When Al on Ga's site next to Zr on Ga's site in β-Ga2O3 [C2/m] (charge +1, on the Ga site with 6 O at 1.94 to 2.07 Å, atom: O with 1 Ga at 1.87 Å, 1 Al at 1.91 Å and 1 Zr at 2.02 Å, 1.9 Å from the defect) is calculated with HSE06 ΔSCF on r2SCAN geometries (remark: such values missed their lab check), the core-level O 1s binding-energy shift (relative to the same site in the perfect crystal) is 0.68 eV and the core-level O 1s binding-energy shift (relative to the mean over O's sites in the perfect crystal) is 0.45 eV.
When the 2+/1+ couple [Cu(C7H6N2)(H2O)5]²⁺/[Cu(C7H6N2)(H2O)2]⁺ in water, with 3 H2O released (ligand, in any protonation state: benzimidazole) is calculated with LC-ωPBE-D3(BJ)/SMD//B3LYP-D4 with no outer waters and a literature proton hydration energy (remark: the same calculation in ωB97M-V/SMD missed its lab check; the method's mean absolute error on like measurements is 0.44 V), the standard reduction potential vs SHE is 0.95 V.
We ran harmonic transition-state theory on r2SCAN+rVV10//rev-vdW-DF2 on breakdown of CHCHCCHCHCHCO already adsorbed on rhodium (100) into CHCHCHCCHCH* and CO* (remark: the same calculation in rev-vdW-DF2 missed its lab check on barriers) and found that its log10 of the forward rate constant in s⁻¹ (200 °C) is 3.4, its log10 of the forward rate constant in s⁻¹ (300 °C) is 5.2, its log10 of the forward rate constant in s⁻¹ (400 °C) is 6.5 and its log10 of the backward rate constant in s⁻¹ (300 °C, per site at unit coverages) is 0.9.
We ran ωB97M-V/SMD//B3LYP-D4 on the first intermediate in the aqueous cleavage of the Si-O bond of Si(OH)3-OAs(OH)2 (a cluster model of arsenic-doped oxide) by two HF (3 further explicit waters, etchant at 1 mol/L, its parts already together, associative path; at this point: adduct) and found that its Si-O Wiberg bond order (bond to the leaving group) is 0.67, its intrinsic atomic orbital charge on the central Si is 1.90 e, its intrinsic atomic orbital charge on the leaving O is -0.95 e and its Si-F Wiberg bond order (new bond) is 0.47.
We ran r2SCAN+rVV10 on the band of the antisymmetric N-C stretch of CH3 bonded to N (3 modes per cell) at the reacting site after the step Ge-H* + Hf(NMe2)4 → Ge-Hf(NMe2)3* + HNMe2 on Ge(111) with a full monolayer of H in on-top sites (1.2 nm² cell) (remark: the product may have lower forms) and found that its harmonic wavenumber of the band's lowest mode is 1173 cm-1 and its harmonic wavenumber of the band's highest mode is 1178 cm-1.
When an In atom (bonded to 6 O; 3.67 Å from the defect) at an O vacancy with one H 3.6 Å away (charge -1; as H on metal; the missing O was bonded to 3 In and 1 Ga; the metals nearest to the vacant site are Ga at 1.3 Å, In at 1.7 Å, In at 2.6 Å, In at 2.6 Å and In at 3.7 Å) in amorphous indium gallium oxide with an atomic In:Ga ratio of 3:1 is calculated with r²SCAN (remark: such values missed their lab check, which had only other elements; a learned potential made the glass; metals trap two of the electrons, and in HSE06 such forms are almost never as stable as charge +1; the sign means little, as η is near 1), the quadrupole coupling C_Q of ¹¹⁵In is 152 MHz and the field-gradient asymmetry η is 0.94.
We ran PBEsol ΔSCF on r2SCAN+rVV10 geometries on a Cl atom (in Cl2MoO; bonded to Mo, and to Si of the surface) of reacted MoOCl4 (split into Cl2MoO (on Co and Si), Cl (on Si) and Cl (on Co and Si)) on CoSi2(111) (bare, Si-Co-Si termination) (coverage 0.91 per nm²) (remark: not checked against measurements; other products may be lower) and found that its core-level Cl 2p3/2 binding-energy shift (relative to Cl bonded to Mo in gaseous MoOCl4, after adding the adsorbate-free surface's work function) is -2.11 eV.
When the gas-phase abstraction Ir(EtCp)(CO)2 + OH → Ir(cyclo[C(CHCH3)CHCHCHCH])(CO)2 + H2O is calculated with r2SCAN-D4//ωB97X-D3(BJ) (remark: the same calculation in ωB97M-V missed its lab check on transition metals' reaction enthalpies), the reaction enthalpy at 298 K is -133.5 kJ/mol.